Calculated properties

TiC (space group Fm-3m), interstitial Ar, most stable site, Ar takes a site of C and pushes that atom out, Ar next to 6 Ti and 4 C, host C displaced off the lattice sites
functional: r2SCAN meta-GGA
remark: rough, from a coarse k-mesh
V_rel: 19.6 Å3

paired Sr_Hf and V_O at the 180° DW on (100) in o-Hf0.5Zr0.5O2 (Pca2_1), cation-ordered with planes alternating along c, tetragonal motif reversed, polar layers in registry, wall area per complex 51 Å², charge state 0, constituents at (0, 0, 0) and (0.25, -0.25, 0.25) in the nonpolar reference structure, 3-fold site on the O sublattice
functional: HSE06 on r²SCAN+rVV10 geometries
remark: not checked against measurements; the wall slides freely from some places
defect–domain-wall binding energy (positive = attractive): 1.388 eV

a-In-Zn-O (cation ratio In:Zn = 1:2), O atom (neighbours Zn at 1.90 Å (which has 5 O), Zn at 1.99 Å (5 O), In at 2.12 Å (6 O), In at 2.27 Å (5 O)), defect-free, melt-quenched sample 7
functional: LAK ΔSCF on r²SCAN geometries
remark: not checked against measurements; a learned potential made the glass
O 1s core-level shift (CLS) from the mean O binding energy in the pristine film: 0.00 eV

α-cristobalite SiO2(101) surface with 4.9 single silanol groups per nm², band of the O-H stretch of OH bonded to Hf and Si (one mode per cell) at the reacting site after the step Hf-O-H* + Ti(OMe)4 → Hf-O-Ti(OMe)3* + MeOH (earlier: HfCl4 binds at O-H and loses Cl as HCl, then H2O replaces the grafted group's Cl with OH, releasing HCl (three times)), 1.6 nm² surface cell
functional: GGA-PBEsol
remark: not checked against measurements; the product may have lower forms
infrared intensity I⊥ (per cell, field perpendicular to the surface plane): 4.7 km/mol

SiH(NMe2)3 adsorbed on bare bixbyite In2O3(111), coverage 0.56 per nm², reacted: split into SiC6H18N3 (on In and O) and H (on O), 1 Si-H bond opened
functional: r²SCAN+rVV10
remark: not checked against measurements; electrons probably enter the slab's conduction band, so it's sensitive to the cell and method; other products may be lower
E_ads for reactive adsorption from the gas phase (negative if exothermic): -3.98 eV

a-InGaZnO4 functionalized with OH at 6.9 groups/nm², surface O atom (bonded to Ga and In, and to Sn of the adsorbate; 0.4 Å below the adsorbate-free surface's top heavy atom) beside the adsorbed product of the step O-SnMe(NMe2)2* + H2O → O-SnMe(NMe2)(OH)* + HNMe2 (earlier: SnMe(NMe2)3 binds at O-H and loses NMe2 as HNMe2), adsorption density 0.86 nm⁻²
functional: r²SCAN on r²SCAN+rVV10 geometries
remark: one small patch, and a learned potential made the glass; the surface is metastable, as it has a lower form; the product may have lower forms
Q_Bader of O (ground state): -1.28 e
Bader charge of O with the core hole (hole charge included): -0.79 e

surface reaction CH2C(O)CHCHCHCH_ads → CH2C(O)CHCHCHC_ads + H_ads on single-crystal Pt(111)
functional: harmonic transition-state theory on rev-vdW-DF2
remark: this method missed its lab check on barriers
base-10 logarithm of the forward reaction rate constant in s⁻¹ at 200 °C: 5.8
base-10 logarithm of the forward reaction rate constant in s⁻¹ at 300 °C: 7.2
base-10 logarithm of the forward reaction rate constant in s⁻¹ at 400 °C: 8.1
log10(k_rev/s⁻¹) at 300 °C, per site at unit coverages: 7.0

vitreous GeO2, one NH3 molecule, lowest-energy solute site in one amorphous cell, centred 2.45 Å from the nearest atom of the solute-free host, minimum solute–host separation r(H–O) = 1.96 Å
functional: r²SCAN on r²SCAN+rVV10 geometries
remark: not checked against measurements; a learned potential made the glass
solution energy (relative to the free gas, negative if bound): -1.14 eV

K interstitial near the SiO2/Si(001) interface (model 2), 0.4 Å into the amorphous SiO2 from interface 1, bonded to 6 O at charge +1
functional: HSE06 hybrid DFT
remark: one site in one model
total spin magnetization in charge state +1: 0.00 Bohr magnetons
shortest bond length of the K atom, to O, charge state +1: 2.642 Å
IAO atomic charge of K for the defect in charge state +1: 0.87 e

γ-InSe (R3m) doped with Cd on 3.12% of the In sites (5.3×10²⁰ cm⁻³), bulk layered crystal, periodic neutral dopants, site beside 3 Se and 1 In (lower half of its layer, along z), undoped r2SCAN+rVV10 lattice, site symmetry 3m, no SOC
functional: TASK on r²SCAN+rVV10 geometries
remark: not checked against measurements; another form is close in energy, and other methods may prefer it
Fermi level position below the valence band maximum of the undoped host at the same hole concentration with a jellium background: 0.324 eV

ordered In0.125Al0.875N (space group Cm), Ba incorporated on the In sublattice, chemically ordered alloy
functional: DD-RSH-CAM
remark: this method missed its lab check on levels
300 K emission peak width (FWHM) for capture of a CBM electron by the 0 charge state: 0.60 eV

vacant Ga site near the interface of an amorphous SiO2 overlayer on amorphous InGaZnO4, 2.6 Å from interface 1 on the amorphous InGaZnO4 side
functional: HISS
remark: one site in one model; the defect moves or rebonds away from this site; includes a wider rearrangement of the stack; the same calculation in HSE06 missed its lab check
(+2/-1) charge transition level above the a-InGaZnO4 VBM: 1.47 eV

Pt(MeCp)Me3 adsorbed on a free monolayer of WS2, not dissociated, surface concentration 0.72E14 cm-2
functional: r²SCAN+rVV10
E_def(surface): 0.00 eV
adsorbate preparation energy: 0.01 eV
interaction energy (E_int) of the distorted fragments, adsorbate and surface: -0.56 eV
change in nonlocal dispersion energy on adsorption: -0.47 eV

gaseous Ge(NHMe)(NEtMe), name: (ethylmethylamido)(methylamido)germanium
functional: CCSD(T)//ωB97X-D3(BJ)
remark: not checked against measurements; the ion is at best metastable
adiabatic electron affinity (EA_a): -0.17 eV
first VDE of the corresponding monoanion: 0.37 eV

wurtzite ZnO (space group P63mc), Pd on Zn's site, charge +2, spin 1, about C3v symmetry, nucleus: O with 4 Zn at 1.94 to 1.98 Å, 4.97 Å from the atom with the most spin, mean of 6 alike
functional: DD-PBE0 on HSE06 geometries
isotropic hyperfine interaction with the oxygen-17 nucleus: -1.32 MHz
electron–nuclear dipolar coupling constant T for ¹⁷O (A∥ = A_iso + 2T): -1.17 MHz
¹⁷O quadrupole coupling constant: -0.39 MHz
N↑ − N↓ in the atom's Voronoi cell: 0.012 electrons

a-In-Ga-O (cation ratio In:Ga = 1:2), O atom (bonded to 2 In and 2 Ga at 1.88 to 2.31 Å), defect-free, melt-quenched sample 3
functional: r2SCAN meta-GGA
remark: such values missed their lab check; a learned potential made the glass
C_Q(¹⁷O): 2.89 MHz
electric-field-gradient (EFG) asymmetry η: 0.47